First-principles data

Compound & Space group & Case & Method & Remark & Result & lab value \\
\hline
lead cadmium sulfide (PbCdS$_2$) & P3m1 & lattice fixed to that of PbCdSe$_2$ & PBEsol0 & - & computed VBM–CBM gap 2.60 eV & - \\
GeO$_6$SiSn & P1 & under biaxial strain of +1.6% in the (010) plane & GGA-PBEsol & - & average volume per atom 14.6 Å³ per atom & - \\
barium scandium niobium selenide (Ba$_2$ScNbSe$_6$) & Fm$\bar{3}$m & - & MACE-MPA-0 (machine-learned potential) & - & frequency of the lowest Γ-point optical mode (negative values denote imaginary frequencies) -63.24 cm⁻¹ & - \\
ordered Si$_{0.5}$Ge$_{0.5}$ & Pmm2 & under biaxial strain of -1.5% in the (001) plane & Tersoff (force field) & - & ΔE vs. the undeformed cell 4.592 meV atom⁻¹; mean in-plane stress (negative in compression) -2.333 GPa & - \\
Cd5S3Se2 & R3m & +3% biaxial strain in the (0001) plane & LDA & - & CBM effective mass 0.06 m₀ & - \\
MgSnO3 & Pm-3m & - & PET-OMAD-S (machine-learned potential) & - & modulus of rigidity (Hill average) 70.47 GPa; Hill-averaged Young's modulus 185.2 GPa; second-order elastic constant C$_{11}$ 321.1 GPa; second-order elastic constant C$_{12}$ 88.46 GPa; second-order elastic constant C$_{44}$ 49.78 GPa & - \\
cubic AlAs & - & at 1 gigapascals & LDA & - & static dielectric constant 11.4 & AlAs (zincblende, F-43m) at ambient pressure: static permittivity 10.1 (300 K) \\
BiCl$_4$N$_2$P & Cm & - & PBE+D3(BJ) & - & computed VBM–CBM gap 0.93 eV & - \\
α-Si3N4 & P31c & -2% biaxial strain in the (0001) plane & GFN1-xTB (tight binding) & - & ΔE vs. the undeformed cell 10.12 meV atom⁻¹; mean in-plane stress (negative in compression) -7.140 GPa & - \\
C11b CuHf$_2$ & - & uniaxial ε_[001] = +2.4%, ε$_⊥$ = 0 & GGA-PBEsol & - & frequency of the lowest Γ-point optical mode (negative values denote imaginary frequencies) 121.6 cm⁻¹ & - \\
SbAgSn2Al2 & P-6m2 & - & PET-OMat-S (machine-learned potential) & - & formation energy from the elements 0.16 eV per atom & - \\
intermetallic FeCo$_2$MnNi$_4$ & P$\bar{4}$m2 & - & GGA-PBEsol & - & theoretical density 8.984 g/cm3; mean distance to the closest neighbouring atom 2.458 Å; unit cell dimension a 3.520 Å; lattice constant c 6.912 Å; Mn-site bond length averaged over the 12 nearest neighbours 2.483 Å & - \\
K3LiGe4 & Pnma & - & PBE+D3(BJ) & - & average volume per atom 28.4 Å³ per atom & - \\
bct Sn & I4/mmm & - & GGA-PBE & - & bulk modulus K 47 GPa & bulk modulus 56.65 GPa (body-centered tetragonal, high-pressure phase, extrapolated to zero pressure, diamond anvil XRD) \\
Zn2SSe & P3m1 & +1.5% biaxial strain in the (0001) plane, other dimensions held & LDA & - & static dielectric constant 9.6 & - \\
B2 AlRh & Pm-3m & - & LDA & - & S-wave velocity of the polycrystalline material 3.513 km s⁻¹; Debye temperature (elastic) 498.4 K & - \\
yttrium indium aluminum nitride (YInAlN$_3$) & I4mm & at 5 gigapascals & GGA-PBEsol & - & computed VBM–CBM gap 0.94 eV & - \\
intermetallic TiNiGa & P$\bar{6}$2m & - & optB86b-vdW & - & N(E) within ~0.2 eV of E$_F$ 0.618 states/eV per atom & - \\
smithsonite (CO$_3$Zn) & R$\bar{3}$c & -3.6% [0001] uniaxial strain & GGA-PBEsol & - & frequency of the lowest Γ-point optical mode (negative values denote imaginary frequencies) 143.8 cm⁻¹; ⟨ε$_∞$⟩ 3.518; orientationally averaged refractive index in the long-wavelength limit 1.875; birefringence Δn (n$_e$ − n$_o$) -0.272 & unstrained CO3Zn (R-3c): refractive index 1.7; unstrained CO3Zn (smithsonite, R-3c): size of the birefringence 0.23 (at 589 nm) \\
IrCu3Al8 & C222 & -3% biaxial strain in the (010) plane & GGA-PBE & - & N(E) within ~0.4 eV of E$_F$ 0.359 states/eV per atom; mean in-plane stress (negative in compression) -7.322 GPa & - \\
gold aluminum sulfide (AuAlS$_2$) & P6$_3$/mmc & - & SevenNet-0 (machine-learned potential) & - & average volume per atom 20.1 Å³ per atom & - \\
cobalt platinum silicide (CoPt$_2$Si$_6$) & Immm & - & GGA-PBE & - & DOS at the Fermi level 0.155 states/eV per atom & - \\
FeSb2 & Pnnm & - & GGA-PBEsol & doubtful & N(E) within ~0.2 eV of E$_F$ 0.496 states/eV per atom & - \\
barium copper gallium hydride (BaCuGaH$_6$) & F$\bar{4}$3m & - & PET-OMat-S (machine-learned potential) & - & formation energy from the elements -0.08 eV per atom & - \\